- WMoCuAl5 (P4/mmm): EAM (force field) isotropic shear modulus μ (Hill approximation) 29.24 GPa, Young's modulus (Voigt–Reuss–Hill average) 79.27 GPa, stiffness matrix element C11 117.0 GPa, stiffness matrix element C12 98.27 GPa, stiffness matrix element C13 74.86 GPa, stiffness matrix element C33 103.3 GPa
- InGa$_2$As$_3$ (Imm2), +0.5% biaxial strain in the (010) plane: PBE volume per atom 25.9 Å3/atom
- TiAl$_2$ (Cmmm): r²SCAN D(E) averaged from about 0.2 eV below to about 0.2 eV above E$_F$ 0.392 states/eV per atom
- rutile titanium dioxide (P4$_2$/mnm), +1.2% biaxial strain in the (001) plane: PET-OMat-S (machine-learned potential) energy relative to the unstrained structure 3.166 meV atom⁻¹, average in-plane stress (tensile positive) 3.895 GPa
- Ge$_2$SSe, 2D sheet, +1.2% biaxial strain in its plane: HSE06@PBE computed energy gap 1.92 eV
- B3P2As (I-4m2), +0.5% uniaxial strain along [100]: r²SCAN volume per atom 12.3 Å3/atom
- NbWMoSi$_6$ (Fmm2), -0.8% biaxial strain in the (001) plane: PET-MAD-S 1.6 (machine-learned potential) volume per atom 13.5 Å3/atom
- In$_2$GaAlS$_6$ (Cm): PBE volume per atom 21.7 Å3/atom